Calculated properties

Formula, Space group, System, Functional, Remark, Formation enthalpy [eV]
hexagonal B4ScY, P6/mmm, "neutral C at an interstitial site, relative to the pure elements, supercell of 24 atoms", r2SCAN meta-GGA, -, 2.26
triclinic P4Re3, P-1, "neutral missing Re atom (6-fold site), Re-rich limit, 35-atom supercell", r2SCAN+SOC, doubtful: it includes the strain energy of another functional's geometry, 1.83
orthorhombic Al2Cu3Y, Cmcm, "neutral Al-on-Y antisite, relative to the pure elements, supercell of 24 atoms", DFT (PBEsol), -, 1.64
trigonal LiRhSe2, P-3m1, "neutral Ar at an interstitial site, relative to the pure elements, supercell of 36 atoms", HSE06 hybrid DFT, doubtful: it includes the strain energy of another functional's geometry, 4.63
Hf6FeNi, C2/m, "neutral H interstitial, 32-atom cell, from the pure elements", MACE-MPA-0 (machine-learned potential), -, -0.61
Mg6VFeO8, P4/mmm, "neutral O vacancy (next to 2 Fe and 4 Mg), 32-atom cell, from the pure elements", r2SCAN meta-GGA, doubtful: the reference from which the result counts may be unsound, 5.73
tetragonal BaCo4P4Y, P4/mmm, "neutral N at an interstitial site, relative to the pure elements, supercell of 40 atoms", r2SCAN meta-GGA, "doubtful: the cells may be in different spin or electronic states, so their differences needn't come from the stated change", -0.68
orthorhombic As2BiPd7, Fmmm, "neutral missing Pd atom (10-fold site), relative to the pure elements, supercell of 30 atoms", r2SCAN+SOC, doubtful: it includes the strain energy of another functional's geometry, 0.77